{"compound": "amorphous In-Ga-Zn oxide (In:Ga:Zn = 2:1:2)", "system": "O atom (bonded to 2 In, 1 Ga and 1 Zn; 3.04 Å from the defect) at interstitial H (charge -1; as a hydroxyl; nearest metals Zn at 2.4 Å, In at 2.5 Å, Zn at 2.7 Å, Zn at 2.7 Å and In at 2.9 Å)", "method": "DFT-r2SCAN", "remark": "such values missed their lab check; a learned potential made the glass; metals trap two of the electrons, and in HSE06 such forms are almost never as stable as charge +1; includes a lasting rearrangement of the glass", "¹⁷O NMR quadrupolar coupling parameter C_Q [MHz]": -1.86, "η_Q": 0.39}
{"compound": "amorphous InGaZnO4 of low density (5.24 g/cm³)", "system": "O atom (bonded to 2 In and 1 Zn; 3.27 Å from the defect) at an O vacancy holding one H (charge -1; as H on metal; the missing O was bonded to 2 Ga and 1 Zn; nearest metals Ga at 1.8 Å, Ga at 1.9 Å, Zn at 2.4 Å, Zn at 3.1 Å and Zn at 3.3 Å)", "method": "HSE06 on r²SCAN geometries", "remark": "such values missed their lab check; a learned potential made the glass; metals trap two of the electrons, and in HSE06 such forms are almost never as stable as charge +1", "¹⁷O NMR quadrupolar coupling parameter C_Q [MHz]": 4.26}
{"compound": "non-crystalline In–Ga–Zn oxide with [In]:[Ga]:[Zn] = 5:1:6", "system": "O atom (bonded to 4 In; 3.00 Å from the defect) at an O vacancy holding one H (charge +1; as H on metal; the missing O was bonded to 3 In; nearest metals In at 2.1 Å, In at 2.3 Å, In at 2.6 Å, In at 2.9 Å and In at 3.3 Å)", "method": "HSE06 on r²SCAN geometries", "remark": "such values missed their lab check; a learned potential made the glass", "¹⁷O NMR quadrupolar coupling parameter C_Q [MHz]": -1.80}
{"compound": "non-crystalline In–Ga–Zn oxide with [In]:[Ga]:[Zn] = 2:1:3", "system": "O atom (bonded to 3 In and 1 Zn; 2.76 Å from the defect) at an O vacancy (charge 0; the missing O was bonded to 2 In and 1 Zn; nearest metals Zn at 1.7 Å, In at 1.9 Å, In at 2.1 Å, In at 3.3 Å and Zn at 3.5 Å)", "method": "LAK on r²SCAN geometries", "remark": "such values missed their lab check; a learned potential made the glass; it may ionize in a larger cell", "¹⁷O NMR quadrupolar coupling parameter C_Q [MHz]": 2.02}
{"compound": "non-crystalline In–Ga–Zn oxide with [In]:[Ga]:[Zn] = 1:3:6", "system": "O atom (bonded to 1 Ga and 2 Zn; to 1 Ga and 3 Zn without the defect; 3.47 Å from the defect) at interstitial H (charge -1; as H on metal; nearest metals Zn at 1.6 Å, Zn at 1.7 Å, Zn at 2.7 Å, Zn at 3.0 Å and Zn at 3.0 Å)", "method": "HSE06 on r²SCAN geometries", "remark": "such values missed their lab check; a learned potential made the glass; usually not the lowest form at this charge; the sign means little, as η is near 1", "¹⁷O NMR quadrupolar coupling parameter C_Q [MHz]": 4.09}
{"compound": "non-crystalline In–Ga–Zn oxide with [In]:[Ga]:[Zn] = 1:1:4", "system": "O atom (bonded to 1 In, 1 Ga and 1 Zn; 3.03 Å from the defect) at an O vacancy holding two H (charge 0; as two H on metals; the missing O was bonded to 2 Ga and 1 Zn; nearest metals Zn at 1.9 Å, Ga at 1.9 Å, Ga at 2.1 Å, Ga at 3.0 Å and Ga at 3.1 Å)", "method": "HSE06 on r²SCAN geometries", "remark": "such values missed their lab check; a learned potential made the glass; includes a lasting rearrangement of the glass", "¹⁷O NMR quadrupolar coupling parameter C_Q [MHz]": 5.81}
{"compound": "amorphous In-Ga-Zn oxide (In:Ga:Zn = 10:1:1)", "system": "O atom (bonded to 3 In; to 3 In and 1 Zn without the defect; 1.62 Å from the defect) at an O vacancy (charge +2; the missing O was bonded to 3 In; nearest metals In at 2.3 Å, In at 2.3 Å, In at 2.5 Å, In at 3.1 Å and In at 3.2 Å)", "method": "HSE06 on r²SCAN geometries", "remark": "such values missed their lab check; a learned potential made the glass; the sign means little, as η is near 1", "¹⁷O NMR quadrupolar coupling parameter C_Q [MHz]": 4.24}
{"compound": "non-crystalline In–Ga–Zn oxide with [In]:[Ga]:[Zn] = 2:3:1", "system": "O atom (bonded to 1 In and 2 Ga; 2.40 Å from the defect) at an O vacancy holding two H (charge 0; as two H on metals; the missing O was bonded to 2 In, 1 Ga and 1 Zn; nearest metals In at 1.8 Å, Ga at 2.1 Å, Zn at 2.4 Å, In at 2.4 Å and In at 3.4 Å)", "method": "DFT-r2SCAN", "remark": "such values missed their lab check; a learned potential made the glass", "¹⁷O NMR quadrupolar coupling parameter C_Q [MHz]": 4.82, "η_Q": 0.52}
{"compound": "amorphous In-Ga-Zn oxide (In:Ga:Zn = 2:1:1)", "system": "O atom (bonded to 2 Ga and 2 Zn at 1.89 to 2.05 Å), defect-free, quenched sample 4", "method": "HSE06 on r²SCAN geometries", "remark": "such values missed their lab check; a learned potential made the glass; the sign means little, as η is near 1", "¹⁷O NMR quadrupolar coupling parameter C_Q [MHz]": -2.82}
{"compound": "amorphous In-Ga oxide (In:Ga = 1:1)", "system": "O atom (bonded to 2 In and 1 Ga; 3.13 Å from the defect) at an O vacancy holding one H (charge +1; as H on metal; the missing O was bonded to 3 In and 1 Ga; nearest metals Ga at 1.9 Å, In at 2.2 Å, In at 2.5 Å, In at 2.8 Å and In at 3.2 Å)", "method": "DFT-r2SCAN", "remark": "such values missed their lab check; a learned potential made the glass", "¹⁷O NMR quadrupolar coupling parameter C_Q [MHz]": 5.81, "η_Q": 0.56}
{"compound": "non-crystalline In–Ga–Zn oxide with [In]:[Ga]:[Zn] = 3:1:2", "system": "O atom (bonded to 1 In and 2 Ga; to 2 In and 2 Ga without the defect; 2.95 Å from the defect) at interstitial H (charge +1; as a hydroxyl; nearest metals In at 2.5 Å, Zn at 2.5 Å, Zn at 2.5 Å, Ga at 2.7 Å and Ga at 3.0 Å)", "method": "DFT-r2SCAN", "remark": "such values missed their lab check; a learned potential made the glass", "¹⁷O NMR quadrupolar coupling parameter C_Q [MHz]": 4.71, "η_Q": 0.20}
{"compound": "non-crystalline In–Ga–Zn oxide with [In]:[Ga]:[Zn] = 1:1:2", "system": "O atom (bonded to 1 In, 1 Ga and 1 Zn at 1.80 to 2.08 Å), pristine structure from quench run 2", "method": "r²SCAN with semicore states", "remark": "such values missed their lab check; a learned potential made the glass", "¹⁷O NMR quadrupolar coupling parameter C_Q [MHz]": 5.21}